Computed values

At the r²SCAN-L level, ScAg3Zn8 (space group P3m1) (remark: doubtful: it includes the strain energy of another functional's geometry) shows a ΔE_mix vs. P63/mmc ScZn₂ and P63/mmc AgZn₂ of -14.61 meV per atom.